Simulation summary

compound; space group; theory; result
LaAlSi2S6; R3; r2SCAN+U, at the ground state's structure; Ce(III) 5d level depth below EC (est.) 0.23 eV
NiTi4O10; I41/a; r2SCAN; "crystal density 4.11 g/cm³; decomposition energy (negative if stable) 78 meV/atom; cohesive energy 6.22 eV/atom"
Fe2Pd7; C2/m; r2SCAN; "crystal density 10.93 g/cm³; decomposition energy (negative if stable) 19 meV/atom; cohesive energy 4.36 eV/atom; density of states at the Fermi energy 0.70 per eV per atom"
Tm8Co3Pt21; I4/mmm; r2SCAN; "crystal density 17.68 g/cm³; decomposition energy (negative if stable) 58 meV/atom; density of states at the Fermi energy 0.56 per eV per atom"